| Crystal | System | Theory | Remark | Stable charge with the Fermi level at the VBM of amorphous InGaZnO4 [e] | Stable charge with the Fermi level at the CBM of amorphous InGaZnO4 [e] |
|---|---|---|---|---|---|
| interstitial O near the interface of amorphous Al2O3 on amorphous InGaZnO4 | 5.3 Å into the amorphous InGaZnO4 from interface 2, bonded to 1 Ga + 1 O + 1 Zn at charge +2, bonded to 1 Ga + 2 In at charge -2 | r2SCAN | one site in one model; shallow levels aren't counted; its depth differs with its charge | 1 | -2 |
| missing O atom near the interface of amorphous SiO2 with amorphous InGaZnO4, atomistic model 2 | 3.2 Å into the amorphous InGaZnO4 from interface 1, at a site bonded to 2 Ga + 1 Zn | r2SCAN | one site in one model; shallow levels aren't counted; a nearby site is lower; a lower state of another sort isn't counted; a lower structure may be missing | 2 | 0.00 |
| missing O atom with 2 H atoms added, near the boundary of amorphous HfO2 on amorphous InGaZnO4 | 6.3 Å into the amorphous InGaZnO4 from interface 1 | HSE06 | one site in one model; shallow levels aren't counted; the passivant doesn't stay bonded at the defect; a nearby site is lower; a lower state of another sort isn't counted; includes a wider rearrangement of the stack | 4 | 2 |